DFT results

Q: What does optB88-vdW//r2SCAN+rVV10 give for bis(ethylcyclopentadienyl)ruthenium adsorbed on a full inhibitor layer of aniline (bound by aniline → aniline*; 3.3 per nm²) on amorphous HfO2 with 6.7 F per nm² (1.19 nm² cell) (remark: not checked against measurements; one patch of a glass that a learned potential made; the slab has a lower form)?
A: The molecular E_ads, negative for exothermic adsorption is -1.08 eV.